Computed values

bare RuAl(110) surface, surface Ru atom (bonded to H, 6 Al and 4 Ru, and to 2 C and Pt of the adsorbate; 0.5 Å above the adsorbate-free surface's top heavy atom) beside intact adsorbed Pt(MeCp)Me3, coverage 1.00 per nm²
functional: r2SCAN ΔSCF on r2SCAN+rVV10 geometries
remark: its lab check passed, but had no case like this; partly dissociated, with a bond stretched by over 18%; at best metastable, as a reacted form is lower
core-level Ru 3d5/2 binding-energy shift (relative to the substrate's own line): 0.72 eV
initial-state part of the Ru 3d5/2 shift (relative to the substrate's own line): 0.77 eV
final-state (screening) part of the Ru 3d5/2 shift (relative to the substrate's own line): -0.05 eV